[TASK] Cs₃PS₄ in I-43m, no. 217: mean electron effective mass = 1.12 m_e
[mBEEF] CdLuCsBr₆ in P312, no. 149: mean electron effective mass = 0.72 m_e
[LDA (VWN)] Li₂CsAs in R-3m, no. 166: mean electron effective mass = 0.18 m_e
[r2SCAN meta-GGA] HgMg₅Se₄Te₂ in P3m1, no. 156: mean electron effective mass = 0.17 m_e
[PBEsol+D3(BJ)] NaH₂I in P2₁/m, no. 11: mean electron effective mass = 0.58 m_e
[DFT (PBEsol)] SnCs₂Cl₄I₂ in I4/mmm, no. 139: mean electron effective mass = 0.38 m_e
[WC] SnSi₅C₆ in Pmm2, no. 25: mean electron effective mass = 0.29 m_e
[mBEEF] Al₂GaIn₃Sb₆ in Pmm2, no. 25: mean electron effective mass = 0.03 m_e